Calculated properties

- titanium disilicide (Cmcm), W diffusion by exchange with a vacancy, Ti-site substitution plus Ti vacancy, a < c < b cell convention: optB86b-vdW on r2SCAN geometries (remark: the same calculation in r2SCAN missed its lab check; an upper bound) activation energy of diffusion at a fixed vacancy concentration 5.02 eV
- Ru2Si (Pnma), free-standing 0.8 nm thick (010) film, 4 atomic layers, 300 K, current along [100]: PBEsol on rescaled r2SCAN geometries (remark: not checked against measurements) ballistic conductance per width (Fermi level shifted by -0.2 eV) 3.21 G₀/nm, ballistic conductance per width (Fermi level shifted by -0.1 eV) 3.66 G₀/nm, ballistic conductance per width (Fermi level shifted by +0.1 eV) 4.52 G₀/nm, ballistic conductance per width (Fermi level shifted by +0.2 eV) 4.83 G₀/nm
- monoclinic zirconia, C(O)-Ti(Zr), charge -1, spin 1/2, on the O site with 4 Zr at a mean 2.21 Å, about C1 symmetry, nucleus: Zr with 6 O at 2.04 to 2.30 Å and 1 C at 2.35 Å, 2.35 Å from the atom with the most spin: r2SCAN on HSE06 geometries (remark: hardly checked against measurements for such a metal; this charge is never the stable one; the isotropic part lacks core polarization; in a test radical the isotropic part was over 25% off the all-electron value) axial ⁹¹Zr hyperfine coupling b (A∥ = a + 2b) -15.0 MHz
- amorphous TiSi2O6, reaction Si-O + H2O → Si-OH + H-O of one molecule with one Si-O bond, at one 1.64 Å bond picked for a low product, with the attacked Si bonded to 4 O, and the leaving O to 1 Si and 1 Ti at an angle of 140° to the bond: transition-state theory on r2SCAN+rVV10 (remark: not checked against measurements; a learned potential made the glass; other bonds change too; the search is unsure in glasses with a metal; no tunnelling or back reaction) log10 of the rate per bond in s⁻¹ (in equilibrium with the gas at 1 bar, 400 °C) 3.6, log10 of the rate per bond in s⁻¹ (in equilibrium with the gas at 1 bar, 900 °C) 4.2
- dimerized Si0.5Ge0.5(100)-(2×1) with all dimer atoms singly capped by hydrogen, etch step (*Si)SiH3 + *Ge-H → *Si-*Ge + SiH4(g) (SiH4 leaving, with a neighbour's H; once the site has reacted with 2 H2), on the Si atom starting with three Si–H bonds (1.48, 1.49, 1.49 Å) and one Si–Si bond (2.35 Å), rupture of the 2.35 Å bond, 1.22 nm² per cell: HSE06-D3(BJ)//r2SCAN+rVV10 (remark: its k-points omit Γ, so the gap may be too wide; may include the relief of strain in an etched pit; one random arrangement of the alloy) calculated gap of the thin slab with its surface states (after the step, with any gaseous product gone) 1.53 eV, highest occupied level of the slab (after the step, with any gaseous product gone, relative to vacuum) -5.24 eV, lowest unoccupied level of the slab (after the step, with any gaseous product gone, relative to vacuum) -3.71 eV
- amorphous Ga-Zn-O with Ga:Zn = 5:1, O atom (bonded to 3 Ga; 3.36 Å from the defect) at an O vacancy (charge +2; the missing O was bonded to 3 Ga; nearest metals Ga at 1.8 Å, Ga at 2.4 Å, Ga at 2.6 Å, Ga at 2.9 Å and Ga at 3.3 Å): LAK on r2SCAN geometries (remark: such values missed their lab check; a learned potential made the glass; includes a lasting rearrangement of the glass) quadrupole coupling C_Q of ¹⁷O 5.04 MHz
- chlorinated m-HfO2(-111), Cl areal density 9.2 × 10¹⁴ cm⁻², reaction Hf* + 4 Cl* + 2 H2O(g) → Hf vacancy + HfCl2(OH)2(g) + 2 HCl(g) at a top Hf atom (originally bonded to 4 O and 3 Cl), surface unit cell of 1.31 nm²: rev-vdW-DF2//r2SCAN+rVV10 (remark: r2SCAN+rVV10 missed its lab check on which materials etch; includes the strain of a crowded layer; may include a rearrangement of the surface) overall reaction energy per atom removed 1.29 eV
- β-phase Si3N4(0001) with mixed surface termination, 6.0 NH2 plus 6.0 NH per nm², etch step (*N)2(*NH)SiF + HF(g) + NH3(g) → (*N)2SiF2···*NH2 + NH3(g) (HF adding across the Si-N back bond (to *NH), with NH3 as the proton's relay), surface unit cell of 1.50 nm²: ωB97M-V//r2SCAN+rVV10 (remark: r2SCAN+rVV10 missed its lab check on barriers) activation barrier (from the adsorbed state) 1.80 eV, transition-state energy (relative to the separated reactants) 0.67 eV, reverse barrier (from an intermediate) 1.01 eV, overall barrier (largest rise from any state to a later one, desorption included) 1.80 eV
- Co (Fm-3m), kink in the step along [011] on the (100) surface, unreconstructed, from the vicinal (11 -2 1) surface with kinks 7.3 Å apart and terraces 9.0 Å wide, for the Co atom with 9 neighbours within 2.94 Å: PBEsol outward displacement from the bulk site (normal to the vicinal surface) 0.00 Å, mean change in its bond lengths from the bulk -0.6 %, centre of its occupied d states (relative to the Fermi level) -2.10 eV, atomic magnetic moment 1.74 μB
- subsurface interstitial N under the stepped Ir(211) surface, the most weakly bound atom of an adsorbed layer of 9.6 N atoms/nm² (7 per cell), with the others left on the surface, most stable site 2.15 to 4.3 Å deep: rev-vdW-DF2 (remark: this method missed its lab check on pure metals; reference state: metastable, as a structure with two adatoms bonded lies lower) energy relative to N on the surface 1.52 eV
- vapor-phase conversion of CuCl and GeH4 into CuH and GeH3Cl by exchange of ligands: transition-state theory with Eckart tunneling on ωB97M-V//ωB97X-D3(BJ) (remark: not checked against measurements) log10 of the rate constant in cm³ molecule⁻¹ s⁻¹ (100 °C, high-pressure limit) -16.9, log10 of the rate constant in cm³ molecule⁻¹ s⁻¹ (200 °C, high-pressure limit) -15.5, log10 of the rate constant in cm³ molecule⁻¹ s⁻¹ (300 °C, high-pressure limit) -14.7, log10 of the rate constant in cm³ molecule⁻¹ s⁻¹ (400 °C, high-pressure limit) -14.3
- galena (PbS) (Fm-3m), W on Pb's site: r2SCAN+rVV10 with HSE06 band edges (remark: spin-orbit coupling matters here, and is left out; less sure for a partly filled d or f shell; a charge may not be stable; this method missed its lab check) transition level above valence band (+4/+3) 0.38 eV, transition level below conduction band (+4/+3) 0.43 eV, transition level above valence band (+3/+2) 0.44 eV, transition level below conduction band (+3/+2) 0.37 eV
- polar orthorhombic (Pca21) Hf0.5Zr0.5O2 with Er on 6.25% of the cation sites and compensating vacancies on 1.56% of the O sites, clamped to the polar phase's (001) plane at +2% biaxial strain, in its own lowest orientation, one quasi-random Hf15Zr15Er2O63 cell: r2SCAN+rVV10 (remark: not checked against measurements) energy relative to the polar Pca21 film -14.7 meV per formula unit
- amorphous Si-O-C network in which 9% of the atoms are C and none are H (model stoichiometry Si42C10O64), reaction Si-C + HBr → Si-Br + H-C of one molecule with one Si-C bond, at a 1.85 Å scissile bond chosen as representative, where the attacked silicon has 3 O and 1 C ligands and the leaving carbon binds 4 Si, its other bonds at 106°, 114° and 122° to this one: PBE0-D3(BJ) on r2SCAN+rVV10 geometries (remark: the same calculation in r2SCAN+rVV10 missed its lab check on reaction energies; the glass is a bond-switching model) reaction energy (from the free gas and the empty glass, negative if favourable) -0.12 eV
- gas-phase dissociation Sc(tBu)Cl2 → Sc(tBu)Cl + Cl: CCSD(T)//ωB97X-D3(BJ) (remark: not checked against measurements) bond dissociation energy at 0 K 5.44 eV
- dissociation step *Rh(CH2CHCH2)(CO)2 → *Rh(CO)2 + *CH2CHCH2 on H/Rh(111) with 9.9 H atoms per nm² already on the surface, 1.01 nm² surface supercell: RPBE//rev-vdW-DF2 (remark: the barrier may be too high, as the path starts above the reactants' lowest state) activation barrier from the adsorbed reactant 1.66 eV, energy of the transition state relative to the gas-phase reactant 0.34 eV, energy of the transition state less that on the clean surface, both relative to the gas 1.04 eV